Computed values

Crystal  Symmetry  System  Functional  Ionization energy [eV]
BeHg5Te6 (010)  No. 8  13.5 Å thick film  HSEsol  5.37